First-principles data

HSE06 predicts that magnesium substituting for gallium near the interface of amorphous Al$_2$O$_3$ on amorphous InGa$_3$Zn$_2$O$_8$ (depth in a-InGa$_3$Zn$_2$O$_8$ = 2.3 Å, relative to interface 1) (remark: one site in one model; shallow levels aren't counted) has a stable charge with the Fermi level at the VBM of amorphous InGa3Zn2O8 of 0.00 e and a stable charge with the Fermi level at the CBM of amorphous InGa3Zn2O8 of -1 e.
HISS predicts that V_GaH_2 near the interface of amorphous HfO$_2$ on amorphous InGa$_3$Zn$_2$O$_8$ (depth in a-InGa$_3$Zn$_2$O$_8$ = 3.0 Å, relative to interface 1) (remark: one site in one model; shallow levels aren't counted; the passivant doesn't stay bonded at the defect; includes a wider rearrangement of the stack) has a stable charge with the Fermi level at the VBM of amorphous InGa3Zn2O8 of 2 e and a stable charge with the Fermi level at the CBM of amorphous InGa3Zn2O8 of -1 e.